## tetragonal GdBi2O4I (P4/mmm)
DFT (r2SCAN) results
11 component of the elastic stiffness tensor in Voigt notation: 163 GPa
12 component of the elastic stiffness tensor in Voigt notation: 80.2 GPa
13 component of the elastic stiffness tensor in Voigt notation: 33.0 GPa
33 component of the elastic stiffness tensor in Voigt notation: 82.2 GPa
44 component of the elastic stiffness tensor in Voigt notation: 26.5 GPa
66 component of the elastic stiffness tensor in Voigt notation: 77.4 GPa

## hexagonal MgRh3B2 (P6/mmm)
DFT (r2SCAN) results
11 component of the elastic stiffness tensor in Voigt notation: 338 GPa
12 component of the elastic stiffness tensor in Voigt notation: 164 GPa
13 component of the elastic stiffness tensor in Voigt notation: 121 GPa
33 component of the elastic stiffness tensor in Voigt notation: 480 GPa
44 component of the elastic stiffness tensor in Voigt notation: 99.9 GPa

## Ba3Sr2In3 (Immm)
DFT (r2SCAN) results
11 component of the elastic stiffness tensor in Voigt notation: 33.6 GPa
12 component of the elastic stiffness tensor in Voigt notation: 12.8 GPa
13 component of the elastic stiffness tensor in Voigt notation: 14.2 GPa
22 component of the elastic stiffness tensor in Voigt notation: 39.4 GPa
23 component of the elastic stiffness tensor in Voigt notation: 7.5 GPa
33 component of the elastic stiffness tensor in Voigt notation: 29.7 GPa

## orthorhombic Rb2USe3S (Immm)
r2SCAN+rVV10 results
11 component of the elastic stiffness tensor in Voigt notation: 94.9 GPa
12 component of the elastic stiffness tensor in Voigt notation: 11.5 GPa
13 component of the elastic stiffness tensor in Voigt notation: 13.2 GPa
22 component of the elastic stiffness tensor in Voigt notation: 93.9 GPa
23 component of the elastic stiffness tensor in Voigt notation: 9.8 GPa
33 component of the elastic stiffness tensor in Voigt notation: 46.2 GPa

## rhombohedral NiReF6 (R-3)
r2SCAN+U results
15 component of the elastic stiffness tensor in Voigt notation: 1.6 GPa

## ThTe2I2 (C2/m)
r2SCAN+rVV10 results
11 component of the elastic stiffness tensor in Voigt notation: 35.8 GPa
12 component of the elastic stiffness tensor in Voigt notation: 16.5 GPa
13 component of the elastic stiffness tensor in Voigt notation: 4.8 GPa
22 component of the elastic stiffness tensor in Voigt notation: 43.3 GPa
23 component of the elastic stiffness tensor in Voigt notation: 10.5 GPa
33 component of the elastic stiffness tensor in Voigt notation: 23.0 GPa

## orthorhombic ordered SrSn0.25Si0.75 (Pmm2)
DFT (r2SCAN) results
11 component of the elastic stiffness tensor in Voigt notation: 88.1 GPa
12 component of the elastic stiffness tensor in Voigt notation: 24.2 GPa
13 component of the elastic stiffness tensor in Voigt notation: 21.6 GPa
22 component of the elastic stiffness tensor in Voigt notation: 84.7 GPa
23 component of the elastic stiffness tensor in Voigt notation: 25.9 GPa
33 component of the elastic stiffness tensor in Voigt notation: 75.4 GPa

## orthorhombic CaYPdPt (Amm2)
DFT (r2SCAN) results
44 component of the elastic stiffness tensor in Voigt notation: 25.4 GPa
55 component of the elastic stiffness tensor in Voigt notation: 40.2 GPa
66 component of the elastic stiffness tensor in Voigt notation: 43.2 GPa

## monoclinic MnNiAs4 (P2/m)
DFT (r2SCAN) results
44 component of the elastic stiffness tensor in Voigt notation: 49.8 GPa
55 component of the elastic stiffness tensor in Voigt notation: 83.1 GPa
66 component of the elastic stiffness tensor in Voigt notation: 78.7 GPa
15 component of the elastic stiffness tensor in Voigt notation: -10.1 GPa
25 component of the elastic stiffness tensor in Voigt notation: 1.8 GPa
35 component of the elastic stiffness tensor in Voigt notation: 8.2 GPa

## monoclinic Sc2NiSi2 (C2/m)
DFT (r2SCAN) results
44 component of the elastic stiffness tensor in Voigt notation: 81.1 GPa
55 component of the elastic stiffness tensor in Voigt notation: 81.9 GPa
66 component of the elastic stiffness tensor in Voigt notation: 78.9 GPa
15 component of the elastic stiffness tensor in Voigt notation: 5.1 GPa
25 component of the elastic stiffness tensor in Voigt notation: 3.1 GPa
35 component of the elastic stiffness tensor in Voigt notation: 3.1 GPa

## monoclinic MnWMoO6 (Pc)
r2SCAN+U results
11 component of the elastic stiffness tensor in Voigt notation: 239 GPa
12 component of the elastic stiffness tensor in Voigt notation: 160 GPa
13 component of the elastic stiffness tensor in Voigt notation: 138 GPa
22 component of the elastic stiffness tensor in Voigt notation: 236 GPa
23 component of the elastic stiffness tensor in Voigt notation: 138 GPa
33 component of the elastic stiffness tensor in Voigt notation: 336 GPa

## monoclinic Pd2O3 (C2/m)
DFT (r2SCAN) results
44 component of the elastic stiffness tensor in Voigt notation: 45.5 GPa
55 component of the elastic stiffness tensor in Voigt notation: 75.1 GPa
66 component of the elastic stiffness tensor in Voigt notation: 43.0 GPa
15 component of the elastic stiffness tensor in Voigt notation: 29.8 GPa
25 component of the elastic stiffness tensor in Voigt notation: 16.7 GPa
35 component of the elastic stiffness tensor in Voigt notation: 1.0 GPa

## monoclinic CoNi2 (Pm)
DFT (r2SCAN) results
46 component of the elastic stiffness tensor in Voigt notation: 20.4 GPa

## Y6As5Se (C2/m)
DFT (r2SCAN) results
11 component of the elastic stiffness tensor in Voigt notation: 155 GPa
12 component of the elastic stiffness tensor in Voigt notation: 39.6 GPa
13 component of the elastic stiffness tensor in Voigt notation: 52.0 GPa
22 component of the elastic stiffness tensor in Voigt notation: 156 GPa
23 component of the elastic stiffness tensor in Voigt notation: 52.7 GPa
33 component of the elastic stiffness tensor in Voigt notation: 143 GPa

## hexagonal HfZrSnC (P-6m2)
DFT (r2SCAN) results
11 component of the elastic stiffness tensor in Voigt notation: 251 GPa
12 component of the elastic stiffness tensor in Voigt notation: 66.6 GPa
13 component of the elastic stiffness tensor in Voigt notation: 97.8 GPa
33 component of the elastic stiffness tensor in Voigt notation: 255 GPa
44 component of the elastic stiffness tensor in Voigt notation: 98.5 GPa

## gamma-glycine (C2H5O2N)
r2SCAN+rVV10 results
11 component of the elastic stiffness tensor in Voigt notation: 43.6 GPa
12 component of the elastic stiffness tensor in Voigt notation: 25.1 GPa
13 component of the elastic stiffness tensor in Voigt notation: 17.4 GPa
33 component of the elastic stiffness tensor in Voigt notation: 89.1 GPa
44 component of the elastic stiffness tensor in Voigt notation: 17.5 GPa
14 component of the elastic stiffness tensor in Voigt notation: 1.0 GPa

## AgAsSe (Pnma)
r2SCAN+rVV10 results
11 component of the elastic stiffness tensor in Voigt notation: 79.5 GPa
12 component of the elastic stiffness tensor in Voigt notation: 38.1 GPa
13 component of the elastic stiffness tensor in Voigt notation: 54.5 GPa
22 component of the elastic stiffness tensor in Voigt notation: 55.9 GPa
23 component of the elastic stiffness tensor in Voigt notation: 42.2 GPa
33 component of the elastic stiffness tensor in Voigt notation: 72.3 GPa

## CaRhIrP2 (P3221)
DFT (r2SCAN) results
11 component of the elastic stiffness tensor in Voigt notation: 198 GPa
12 component of the elastic stiffness tensor in Voigt notation: 117 GPa
13 component of the elastic stiffness tensor in Voigt notation: 105 GPa
33 component of the elastic stiffness tensor in Voigt notation: 230 GPa
44 component of the elastic stiffness tensor in Voigt notation: 67.6 GPa
14 component of the elastic stiffness tensor in Voigt notation: 2.2 GPa

## Sr2Ag3Zn2 (C2/m)
DFT (r2SCAN) results
44 component of the elastic stiffness tensor in Voigt notation: 28.9 GPa
55 component of the elastic stiffness tensor in Voigt notation: 15.6 GPa
66 component of the elastic stiffness tensor in Voigt notation: 19.2 GPa
15 component of the elastic stiffness tensor in Voigt notation: -1.9 GPa
25 component of the elastic stiffness tensor in Voigt notation: 4.1 GPa
35 component of the elastic stiffness tensor in Voigt notation: 3.7 GPa

## rhombohedral Sb3Se4 (R-3m)
r2SCAN+rVV10 results
remark: elastically unstable
11 component of the elastic stiffness tensor in Voigt notation: 45.4 GPa
12 component of the elastic stiffness tensor in Voigt notation: 73.2 GPa
13 component of the elastic stiffness tensor in Voigt notation: 27.8 GPa
33 component of the elastic stiffness tensor in Voigt notation: 38.5 GPa
44 component of the elastic stiffness tensor in Voigt notation: 14.7 GPa
14 component of the elastic stiffness tensor in Voigt notation: 0.9 GPa

## Sr3Mn2WO9 (P-3m1)
r2SCAN+U results
11 component of the elastic stiffness tensor in Voigt notation: 278 GPa
12 component of the elastic stiffness tensor in Voigt notation: 99.9 GPa
13 component of the elastic stiffness tensor in Voigt notation: 95.8 GPa
33 component of the elastic stiffness tensor in Voigt notation: 290 GPa
44 component of the elastic stiffness tensor in Voigt notation: 83.4 GPa
14 component of the elastic stiffness tensor in Voigt notation: 7.6 GPa

## monoclinic Mg2NiNb2O8 (C2/c)
r2SCAN+U results
44 component of the elastic stiffness tensor in Voigt notation: 83.0 GPa
55 component of the elastic stiffness tensor in Voigt notation: 64.1 GPa
66 component of the elastic stiffness tensor in Voigt notation: 61.4 GPa
15 component of the elastic stiffness tensor in Voigt notation: -13.8 GPa
25 component of the elastic stiffness tensor in Voigt notation: -5.3 GPa
35 component of the elastic stiffness tensor in Voigt notation: -27.7 GPa

## orthorhombic Ba4CuAg3 (Pmm2)
DFT (r2SCAN) results
44 component of the elastic stiffness tensor in Voigt notation: 14.5 GPa
55 component of the elastic stiffness tensor in Voigt notation: 12.4 GPa
66 component of the elastic stiffness tensor in Voigt notation: 11.9 GPa

## triclinic C12H12BN8O4PbRe (P-1)
r2SCAN+rVV10 results
24 component of the elastic stiffness tensor in Voigt notation: -1.4 GPa
25 component of the elastic stiffness tensor in Voigt notation: 1.7 GPa
26 component of the elastic stiffness tensor in Voigt notation: 1.0 GPa
34 component of the elastic stiffness tensor in Voigt notation: 1.4 GPa
35 component of the elastic stiffness tensor in Voigt notation: 4.7 GPa
36 component of the elastic stiffness tensor in Voigt notation: 1.3 GPa